Computed values

| compound | space group | case | theory | result |
|---|---|---|---|---|
| Si<sub>3</sub>N<sub>4</sub> | No. 176 | β-Si<sub>3</sub>N<sub>4</sub>-type phase, (0001)[-12-10] slip system, shear with all other strains free to relax | r2SCAN | relative volume change at 21% shear strain -1.7 %; relative volume change at 24.5% shear strain -2.3 %; relative volume change at 28% shear strain -3.0 %; relative volume change at 28.9% shear strain -3.3 % |
| AlN | P63mc | ordered alloy with Mn on 1 of 8 Al sites, wurtzite structure, neutral Al7MnN8 cell of symmetry P3m1, in tension along [0001], other stresses relaxed | r2SCAN | dilatation at 15% applied strain in tension 10.3 %; dilatation at 16.2% applied strain in tension 11.5 %; dilatation at 16.7% applied strain in tension 12.0 %; dilatation at 17.5% applied strain in tension 12.9 % |
| Ir | No. 225 | under [211] uniaxial tensile stress | r2SCAN | dilatation at 1% applied strain in tension 0.5 %; dilatation at 2.5% applied strain in tension 1.4 %; dilatation at 5% applied strain in tension 2.8 % |
| BAs | No. 216 | under [100] uniaxial tensile stress | r2SCAN | dilatation at 1% applied strain in tension 0.6 %; dilatation at 2.5% applied strain in tension 1.6 %; dilatation at 5% applied strain in tension 3.4 %; dilatation at 7.5% applied strain in tension 5.3 %; dilatation at 10% applied strain in tension 7.4 %; dilatation at 12.5% applied strain in tension 9.6 % |